DFT results

| crystal | functional | work of separation W_sep [J/m2] | shortest interatomic distance across the interface [angstrom] | ΔΦ (Zr5Si3 relative to CoGe2) [eV] |
|---|---|---|---|---|
| P63/mcm Zr5Si3(10-10) on Cmce CoGe2(201) | r2SCAN+rVV10 | 3.52 | 2.44 | -1.18 |